Calculated properties

| formula | symmetry | case | method | electron affinity [eV] |
|---|---|---|---|---|
| Ge5Si (001) surface | No. 12 | 10.2 Å film with H-terminated surfaces | r2SCAN meta-GGA | 3.35 |
| MgPb2S2Se | P-3m1 | (10-10) surface, 14.0 Å film | HISS | 3.87 |
| CsAuC2 (110) surface | No. 123 | 13.4 Å slab | GGA-PBEsol | 2.89 |
| Cd3ZnS3Te | Cm | (010) surface, 4.1 Å film | HISS | 3.13 |
| Sr2Ca2Bi2S (100) surface | No. 139 | 10.3 Å slab | HSE06 hybrid DFT | 2.37 |
| Ga2TeS | No. 12 | two-dimensional crystal, thickness 1 layer | MGGAC | 3.89 |
| Li2HgSiSe4 (100) surface | No. 121 | 5.7 Å slab | EV93 | 3.51 |
| Li2BaSrBi2 (11-20) surface | No. 164 | 9.9 Å slab | r2SCAN meta-GGA | 2.45 |